{"formula": "bcc Na", "case": "point defect Zr_Na, substituted fraction x = 1/32", "xc": "GGA-PBEsol", "remark": "doubtful: the k-mesh, or the interpolation on it, may be too coarse", "electronic density of states near the Fermi level (within about 0.4 eV) [states/eV per atom]": 0.664}
{"formula": "barium gallium aluminum germanide Ba2Ga3Al4Ge", "sg": "P-4m2, No. 115", "case": "point defect Ga_i^×, supercell size: 40 atoms", "xc": "GGA-PBEsol", "electronic density of states near the Fermi level (within about 0.4 eV) [states/eV per atom]": 0.307}
{"formula": "CuAu-type IrNb", "case": "point defect Cd_Ir, substituted fraction x = 1/16", "xc": "r2SCAN+SOC", "electronic density of states near the Fermi level (within about 0.4 eV) [states/eV per atom]": 0.728}
{"formula": "AlB2-type TaB2", "sg": "P6/mmm, No. 191", "case": "point defect Sb_Ta, 12.5% Sb-doped", "xc": "LAK", "electronic density of states near the Fermi level (within about 0.4 eV) [states/eV per atom]": 0.326}
{"formula": "barium aluminum germanide BaAlGe", "sg": "P6_3/mmc, No. 194", "case": "point defect Ge_Al^×, supercell size: 48 atoms", "xc": "HSE06", "electronic density of states near the Fermi level (within about 0.4 eV) [states/eV per atom]": 0.386}
{"formula": "intermetallic FeCo2PdNi4", "sg": "P-4m2, No. 115", "case": "point defect V_Ni^× (next to 4 Co, 2 Fe, 4 Ni and 2 Pd), supercell size: 32 atoms", "xc": "r²SCAN", "electronic density of states near the Fermi level (within about 0.4 eV) [states/eV per atom]": 0.784, "spin polarization near EF [%]": -64.83, "total magnetic moment per cell [Bohr magnetons]": 39.13, "maximum local spin moment [Bohr magnetons]": 3.092}
{"formula": "intermetallic HfTiNi4", "sg": "F-43m, No. 216", "case": "point defect Cu_Ni, substituted fraction x = 1/16", "xc": "HSE06", "electronic density of states near the Fermi level (within about 0.4 eV) [states/eV per atom]": 0.512}
{"formula": "intermetallic Ni2AuIn2", "sg": "P3m1, No. 156", "xc": "HSEsol", "electronic density of states near the Fermi level (within about 0.4 eV) [states/eV per atom]": 0.381}
{"formula": "AgSO4", "sg": "P-1", "case": "neutral O vacancy (site 2 of 4), 36-atom cell", "xc": "GGA-PBEsol", "electronic density of states near the Fermi level (within about 0.4 eV) [states/eV per atom]": 0.287}
{"formula": "magnesium cadmium boride MgCdB4", "sg": "Pmmm, No. 47", "xc": "LAK", "electronic density of states near the Fermi level (within about 0.4 eV) [states/eV per atom]": 0.194}
{"formula": "intermetallic Mg2NiIn8", "sg": "P4/mmm, No. 123", "case": "point defect C_i^×, supercell size: 33 atoms", "xc": "GGA-PBEsol", "electronic density of states near the Fermi level (within about 0.4 eV) [states/eV per atom]": 0.417}
{"formula": "GaNb2C MAX phase", "case": "point defect Zn_Ga, substituted fraction x = 1/8", "xc": "vdW-DF-cx", "electronic density of states near the Fermi level (within about 0.4 eV) [states/eV per atom]": 0.407}
{"formula": "Sc3HfZr2Ru3Ir3", "sg": "Imm2", "xc": "GGA-PBEsol", "electronic density of states near the Fermi level (within about 0.4 eV) [states/eV per atom]": 0.341, "GH [GPa]": 87.84, "VRH Young's modulus [GPa]": 228.9, "maximum zone-centre vibrational frequency of the computational cell [1/cm]": 294.1, "mixing enthalpy with respect to F-43m ScZrRuIr and F-43m ScHfRuIr [meV atom⁻¹]": 0.384, "Poisson's ratio from the Hill-averaged bulk and shear moduli": 0.303}
{"formula": "lanthanum silver aluminum germanide La3AgAl3Ge2", "sg": "P31m, No. 157", "case": "point defect Ge_i^×, supercell size: 27 atoms", "xc": "r2SCAN+SOC", "electronic density of states near the Fermi level (within about 0.4 eV) [states/eV per atom]": 0.404}
{"formula": "intermetallic Nb2Ru3Ni3Al4", "sg": "P1, No. 1", "case": "point defect Nb_Ru^× (site 1 of 3), supercell size: 36 atoms", "xc": "r2SCAN+rVV10", "electronic density of states near the Fermi level (within about 0.4 eV) [states/eV per atom]": 0.479}
{"formula": "scandium copper silicide ScCu6Si2", "sg": "P4/mmm, No. 123", "case": "point defect V_Si^×, supercell size: 36 atoms", "xc": "GGA-PBEsol", "electronic density of states near the Fermi level (within about 0.4 eV) [states/eV per atom]": 0.373}
{"formula": "intermetallic Nb6MnAl", "sg": "Pm-3, No. 200", "case": "point defect Al_Nb^×, supercell size: 32 atoms", "xc": "rMS-RPBEl", "electronic density of states near the Fermi level (within about 0.4 eV) [states/eV per atom]": 0.828, "spin polarization near EF [%]": -4.70, "total magnetic moment per cell [Bohr magnetons]": 3.122}
{"formula": "intermetallic ScAuAl", "sg": "P-62c, No. 190", "xc": "rMS-RPBEl", "electronic density of states near the Fermi level (within about 0.4 eV) [states/eV per atom]": 0.446}
{"formula": "Hf4BN2", "sg": "Cmcm", "case": "neutral H interstitial, 42-atom cell", "xc": "r²SCAN", "remark": "doubtful: the average over energy may be far from the value at the Fermi level itself, and can even change the other way", "electronic density of states near the Fermi level (within about 0.4 eV) [states/eV per atom]": 0.306}
{"formula": "intermetallic Hf3Rh2PdAl3", "sg": "P31m, No. 157", "case": "point defect Hf_Al^×, supercell size: 27 atoms", "xc": "GGA-PBEsol", "electronic density of states near the Fermi level (within about 0.4 eV) [states/eV per atom]": 0.552}
{"formula": "InGeGaTe3", "sg": "P3m1, No. 156", "case": "point defect V_Te^× (next to 3 Ga and 3 In), supercell size: 24 atoms", "xc": "GGA-PBEsol", "electronic density of states near the Fermi level (within about 0.4 eV) [states/eV per atom]": 0.390}
{"formula": "intermetallic Mg5Pd4Ni", "sg": "P4/mmm, No. 123", "xc": "r2SCAN+rVV10", "electronic density of states near the Fermi level (within about 0.4 eV) [states/eV per atom]": 0.334}
{"formula": "tantalum tungsten molybdenum phosphide TaWMoP3", "sg": "P-6m2, No. 187", "xc": "GGA-PBEsol", "electronic density of states near the Fermi level (within about 0.4 eV) [states/eV per atom]": 0.416}
{"formula": "NbMo2CrN4", "sg": "P3m1", "case": "F substituting for N (next to 6 Mo), 1 in 16", "xc": "GGA-PBEsol", "electronic density of states near the Fermi level (within about 0.4 eV) [states/eV per atom]": 0.554}
{"formula": "SnZr3Se6Te2", "sg": "P1, No. 1", "xc": "rev-vdW-DF2", "electronic density of states near the Fermi level (within about 0.4 eV) [states/eV per atom]": 0.302, "mixing enthalpy with respect to Cc Zr2Se3Te and Cc Sn2Se3Te [meV atom⁻¹]": 30.84}
{"formula": "intermetallic ScZnSn", "sg": "Pnma, No. 62", "case": "point defect Zn_Sn^×, supercell size: 24 atoms", "xc": "r²SCAN", "electronic density of states near the Fermi level (within about 0.4 eV) [states/eV per atom]": 0.507}
{"formula": "intermetallic MgHfNi4", "sg": "F-43m, No. 216", "case": "point defect V_Ni^×, supercell size: 24 atoms", "xc": "AM05", "electronic density of states near the Fermi level (within about 0.4 eV) [states/eV per atom]": 0.779}
{"formula": "scandium niobium boride ScNbB3", "sg": "Cmcm, No. 63", "case": "point defect B_i^×, supercell size: 50 atoms", "xc": "GGA-PBEsol", "electronic density of states near the Fermi level (within about 0.4 eV) [states/eV per atom]": 0.281}
{"formula": "Au3CuIn", "sg": "P21/c", "xc": "HSE06", "electronic density of states near the Fermi level (within about 0.4 eV) [states/eV per atom]": 0.229}
{"formula": "intermetallic Ca4RhPd3", "sg": "P4/mmm, No. 123", "case": "point defect V_Pd^× (site 2 of 3), supercell size: 32 atoms", "xc": "optB88-vdW", "electronic density of states near the Fermi level (within about 0.4 eV) [states/eV per atom]": 0.407}
{"formula": "D03 Fe3Ge", "case": "point defect Co_Ge, substituted fraction x = 1/8", "xc": "OFR2", "electronic density of states near the Fermi level (within about 0.4 eV) [states/eV per atom]": 0.845, "spin polarization near EF [%]": -34.84, "total magnetic moment per cell [Bohr magnetons]": 54.05, "maximum local spin moment [Bohr magnetons]": 2.561}
{"formula": "barium lanthanum antimonide BaLaSb", "sg": "I4/mmm, No. 139", "xc": "GGA-PBEsol", "remark": "doubtful: it relaxed to a cell whose proportions differ from the given one's by over 8%", "electronic density of states near the Fermi level (within about 0.4 eV) [states/eV per atom]": 1.124, "GH [GPa]": 15.51, "VRH Young's modulus [GPa]": 40.51, "Poisson's ratio from the Hill-averaged bulk and shear moduli": 0.306, "polycrystalline longitudinal elastic wave velocity vl [km s⁻¹]": 3.033, "transverse acoustic velocity vT in polycrystalline form [km s⁻¹]": 1.603}